[r2SCAN meta-GGA] Pt4Cu7 (#1): atomic volume = 13 Å3/atom
[r2SCAN meta-GGA] RaCoAm2S5 (#140): 3d orbital population per Co atom (occupied states) = 7.4, barycentre of the filled part of the Co 3d band referenced to the Fermi energy = -2.75 eV, 6d orbital population per Am atom (occupied states) = 2.0, 5f orbital population per Am atom (occupied states) = 6.4, barycentre of the filled part of the Am 5f band referenced to the Fermi energy = -0.80 eV, 3p orbital population per S atom (occupied states) = 4.8
[r2SCAN+rVV10] ZnInGaTe2Se2 (#1): energy offset between the first and second valence bands = 0.04 eV
[r2SCAN meta-GGA] Ba4HoPt3O12 (#12): net moment of the non-4f electrons = 0.95 μB per formula unit, magnetization excluding 4f moments = 0.037 T, spin polarization P at EF (%, excl. 4f moments) = -62